TASK on r²SCAN geometries gives GaAlAs2 (P-4m2) doped with oxygen to 3.4×10²⁰ cm⁻³ (1.56% of the arsenic sites) (ordered alloy, periodic array of neutral dopants, at the undoped r2SCAN lattice, site symmetry mm2, no spin-orbit coupling) (remark: not checked against measurements; another form is close in energy, and other methods may prefer it) a shift of the valence band edge on doping (aligned at the host's cores) of -0.027 eV, a spectral weight kept by the valence band edge of 94 %, a share of the valence band edge on O of 0.3 %, a spin splitting of the valence band edge (minority minus majority) of 0.007 eV, a shift of the conduction band edge on doping (aligned at the host's cores) of 0.038 eV and a spectral weight kept by the conduction band edge of 82 %.

HSE06 on r²SCAN geometries predicts that bulk AlP (F-43m) in which Cd substitutes for 6.25% of the Al (N_Cd = 1.5×10²¹ cm⁻³) (periodic neutral impurities, r2SCAN lattice of the undoped host, spin-orbit coupling neglected) (remark: not checked against measurements) has a shift of the valence band edge on doping (aligned at the host's cores) of 0.238 eV, a spectral weight kept by the valence band edge of 79 %, a share of the valence band edge on Cd of 6.8 %, a shift of the conduction band edge on doping (aligned at the host's cores) of 0.105 eV, a spectral weight kept by the conduction band edge of 97 % and a share of the conduction band edge on Cd of 3.3 %.